compound & system & theory & remark & electric quadrupole coupling constant C_Q of the O-17 nucleus [MHz] \\
\hline
reduced-density amorphous InGaZnO$_{4}$ (ρ = 5.24 g cm⁻³) & O atom (bonded to 3 Zn; 2.94 Å from the defect) at an O vacancy holding one H (charge -1; as H on metal; the missing O was bonded to 1 In, 1 Ga and 1 Zn; nearest metals Ga at 1.8 Å, Zn at 2.1 Å, In at 2.3 Å, Zn at 2.9 Å and Zn at 3.2 Å) & LAK on r2SCAN geometries & such values missed their lab check; a learned potential made the glass; it may ionize in a larger cell; metals trap two of the electrons, and in HSE06 such forms are almost never as stable as charge +1 & 3.47 \\